Computed values

compound  space group  system  method  remark  result
BaGe4O9  P321, no. 150  C-for-O substitution (CO), site 6g at 0.25 0.51 0.33  HSE06 hybrid DFT  further charges may be stable; The perfect crystal gains by a distortion that a defect or a carrier set off in another calculation, so it is probably unstable at 0 K, and these numbers are for the undistorted form  transition level above valence band (-1/-2) 4.85 eV; transition level below conduction band (-1/-2) 0.41 eV
Cu2WO4  P-1, no. 2  S-for-O substitution (SO), site 2i at 0.13 0.66 0.6  r2SCAN with HSE06 band edges  -  transition level above valence band (+1/0) 0.22 eV; transition level below conduction band (+1/0) 2.12 eV
RbZnBe3F9  P-6c2, no. 188  H interstitial defect (H_i)  HSE06 hybrid DFT  -  transition level above valence band (+1/-1) 6.00 eV; transition level below conduction band (+1/-1) 2.81 eV
α-quartz SiO2  -  N-for-O substitution (NO)  r2SCAN meta-GGA  -  transition level above valence band (+1/0) 0.52 eV; transition level above valence band (0/-1) 2.90 eV